Computed values

formula, system, theory, TS bond distance of the cleaving N–N bond [Å], magnitude of the TS imaginary frequency with the slab atoms held fixed [cm⁻¹], net charge on the adsorbate at the saddle point (Bader partitioning) [e], zero-point vibrational energy correction to the forward reaction barrier [eV]
N2H4* → 2 NH2* on Br-precovered Mo(321) (6.3 Br/nm²), 1.11 nm² cell, rev-vdW-DF2, 1.79, 580, -0.22, -0.09